First-principles data

1. ordered SrHf0.5Zr0.5O3 (space group #83): DFT-HSE06 (remark: doubtful: it includes the strain energy of another functional's geometry) ΔE_mix vs. Pmc21 SrZrO3 and Pmc21 SrHfO3 0.747 meV atom⁻¹